{"compound": "tetragonal Cs2GeHgSe4", "space_group": "I-4", "method": "GGA-PBEsol", "remark": "doubtful", "mean electronic relative permittivity": 6.505, "long-wavelength refractive index (mean over directions)": 2.551}
{"compound": "Co4GaSn3", "space_group": "Pmmm", "method": "PBEsol+DMFT", "computed band gap [eV]": 0.00}